Calculations on Mn in dilute solid solution in Sc2Zr3N4 [P-3m1] with PBEsol yield a solution energy of Mn on the Zr site of 1.57 eV, a Zr-site substitutional solution enthalpy of Mn at solute saturation of 1.75 eV and a change in supercell volume on replacing one zirconium atom with manganese of -7.3 Å^3.